HfTeS (Aem2) | HSE06 | theoretical monolayer band gap 0.47 eV